First-principles data

Calculations on a phosphorus–fluorine defect pair (P_{N}–F_{i}) in wurtzite GaN (0 charge state, S = 1/2, symmetry close to Cs) with PBEsol on HSE06 geometries (remark: this charge is never the stable one) yield a total net spin on fluorine atoms of 0.13 electrons, a total net spin on gallium atoms of 0.19 electrons, a total net spin on nitrogen atoms of 0.32 electrons and a total net spin on phosphorus atoms of 0.35 electrons.
With DD-PBE0 on HSE06 geometries, we obtain for a fluorine–tin defect pair (F_{O}–Sn_{Si}) in alpha-quartz SiO2 in P3_221 (spin-1/2 center with charge 0 and roughly C1 symmetry) a total net spin on fluorine atoms of 0.00 electrons, a total net spin on oxygen atoms of 0.47 electrons, a total net spin on silicon atoms of 0.01 electrons and a total net spin on tin atoms of 0.52 electrons.